Computed values

Compound & Symmetry & Case & Theory & A(¹³C) principal value (smallest in magnitude) [MHz] & ¹³C hyperfine tensor eigenvalue with the second-largest absolute value [MHz] & Largest-magnitude principal component of the carbon-13 HFC tensor [MHz] & Core contribution to A_iso(¹³C) [MHz] \\
\hline
4H-SiC & P63mc & interstitial C next to interstitial H, 4H polytype, charge 0, spin 1/2, about Cs symmetry, nucleus: C with 1 H at 1.09 Å, 1 C at 1.40 Å and 2 Si at 1.81 Å, part of the defect, 1.4 Å from the atom with the most spin & HSE06 & 6.95 & -17.3 & -21.1 & -8.20 \\